Compound	Symmetry	Case	Functional	Remark	Hole effective mass (harmonic mean over directions) [m_e]
Ba1 O6 Sr1 Ti2	Amm2	uniaxial strain ∥ [001]: -0.75%	DFT-LDA	doubtful	1.216